With r²SCAN, we obtain for yttrium rhodium phosphide (YRh6P4) (space group No. 174) a permittivity at 633 nm (ε1) of 12 and a permittivity at 633 nm (ε2) of 20. Calculations on C3BiH9 (space group P-1) with r²SCAN+rVV10 yield an elastic constant (C44) of 5.9 GPa, an elastic constant (C55) of 4.0 GPa, an elastic constant (C66) of 4.0 GPa, an elastic constant (C14) of -0.7 GPa, an elastic constant (C15) of 0.3 GPa and an elastic constant (C16) of -0.1 GPa. Calculations on PrCo2B2C (space group No. 139) with r²SCAN yield a width of hyperbolic range of 0.06 eV and a mean interband ε2 from 800 to 2500 nm of 30. With r²SCAN, we obtain for intermetallic CaY2Cu3 (space group No. 123) a mean Bader charge (Ca) of 1.29 e, a mean Bader charge (Y) of 1.51 e and a mean Bader charge (Cu) of -1.43 e. Calculations on lanthanum actinium aluminum oxide (LaAc3Al4O12) (space group No. 166) with r²SCAN shifted to the HSE06 gap yield an onset of direct absorption at 1 per μm of 5.84 eV, a calculated onset above band gap of 0.48 eV, an onset of direct absorption at 10 per μm of 6.84 eV, a direct absorption at 589 nm of 0.00 per μm and an efficiency of an ideal solar cell 0.5 μm thick by direct absorption of 0.0 %. Calculations on SrMg2Sn2 (space group P4/nmm) with r²SCAN yield a permittivity at 633 nm (ε1) of 14 and a permittivity at 633 nm (ε2) of 19. With r²SCAN, we obtain for hafnium titanium phosphide (Hf2TiP2) (space group No. 127) a mean Bader basin volume (Hf) of 14.5 Å³, a mean Bader basin volume (Ti) of 12.3 Å³ and a mean Bader basin volume (P) of 19.9 Å³. With GW (G0W0@r²SCAN), we obtain for MoO(PO4) (space group No. 85) a calculated least direct gap of 3.11 eV, a calculated band gap with spin-orbit coupling of 2.91 eV, a distance between the two spins' valence tops of 2.59 eV, a distance between the two spins' conduction bottoms of 0.00 eV, a quasiparticle weight at valence top of 0.76 and a quasiparticle weight at conduction bottom of 0.76. Calculations on francium yttrium telluride (FrYTe2) (space group No. 166) with r²SCAN+rVV10 yield a shear modulus of 18.1 GPa, a Young's modulus of 45.4 GPa, a Poisson ratio of 0.26, a density of 5.92 g/cm³, a hydrostatic bulk modulus of 30.8 GPa and a universal anisotropy index of 1.1. Calculations on strontium nickel fluoride (Sr2NiF7) (space group No. 14) with HSE06 yield a sizes of the largest moments within atomic spheres (Ni) of 0.85 μB. Calculations on intermetallic CaCuSn4 (space group No. 63) with r²SCAN yield a volume of 25.1 Å³/atom. Calculations on intermetallic VFe4 (space group No. 84) with r²SCAN yield a site moments (V) of -1.72 μB. Calculations on GdWO4I (space group No. 12) with r²SCAN yield a mean Bader charge (Gd) of 2.21 e, a mean Bader charge (W) of 2.99 e, a mean Bader charge (O) of -1.14 e and a mean Bader charge (I) of -0.63 e. Calculations on cerium hafnium nitride (CeHf2N4) (space group No. 63) with r²SCAN yield a volume of 12.9 Å³/atom. With r²SCAN, we obtain for intermetallic VPt (space group No. 51) a states at the Fermi level of 0.65 per eV per atom. With r²SCAN, we obtain for KBaGdWO6 (space group No. 216) an electron density of states mass of 1.6 m_e, an effective density of conduction states at 300 K of 5.2e+19 per cm³, a distance to the next conduction band of its spin of 0.24 eV, a distance to the conduction bottom of the other spin of 0.15 eV, a hole mass of 3.1 m_e and a hole density of states mass of 9.3 m_e.